First-principles data

When an extra La atom in ordinary-density amorphous SiO2 built by bond switching (charge state q = +3, lowest-energy site per supercell, averaged over supercells) is calculated with DFT-r2SCAN (remark: this method missed its lab check; the glass is a bond-switching model), the distance from La to its nearest atom is 2.43 Å.